Computed values

Within PBEsol ΔSCF on r2SCAN+rVV10 geometries, a surface Ti atom (bonded to 5 N, and to Cl of the adsorbate; 0.1 Å above the adsorbate-free surface's top heavy atom) beside adsorbed atomic Cl on clean TiN(100) surface (adsorbed at an areal density of 0.86/nm²) (remark: its lab check passed, but had no case like this) is found to have a Ti 2p3/2 relative binding energy (substrate line set to zero) of 0.43 eV.